Calculated properties

GeSiCSn (P3m1) was studied in PET-OMat-S (machine-learned potential), where its formation energy per atom equals 0.5 eV/atom. HfTi2NbN4 (Pmm2) was studied in DFT-PBE, where its formation energy per atom equals -1.6 eV/atom. Within PET-OMat-S (machine-learned potential), Ru4Co (P-3m1, No. 164) is found to have a formation energy per atom of 0.1 eV/atom. Ca2GeO4 (P-3m1) was studied in DFT-PBE (remark: doubtful: it includes the strain energy of another functional's geometry), where its formation energy per atom equals -2.4 eV/atom. SrHgBr3 (R3c, No. 161) was studied in DFT-PBEsol, where its formation energy per atom equals -1.4 eV/atom. Within DFT-r2SCAN, δ-TaNi3 is found to have a formation energy per atom of -0.3 eV/atom. Within DFT-PBE, InAlP2 (Cm, No. 8) (remark: doubtful: it includes the strain energy of another functional's geometry) is found to have a formation energy per atom of -0.4 eV/atom. Within MACE-MPA-0 (machine-learned potential), Zr2TiN3 (P-3m1, No. 164) is found to have a formation energy per atom of -1.7 eV/atom. Within DFT (LDA), Pb2TiSnO6 (Pmm2, No. 25) is found to have a formation energy per atom of -2.2 eV/atom. Within DFT-PBEsol, Ti2TaNbO8 (Pnc2, No. 30) is found to have a formation energy per atom of -2.9 eV/atom. Experiment gives CaAl2 (Fd-3m) a formation enthalpy of -100 kJ/mol, or -0.346 eV/atom. Within DFT-PBE, C15 CaAl2 (Fd-3m) is found to have a formation energy per atom of -0.3 eV/atom. Within TPSS, MgMnS2 (P-4m2, No. 115) (remark: doubtful: it includes the strain energy of another functional's geometry) is found to have a formation energy per atom of -1.1 eV/atom.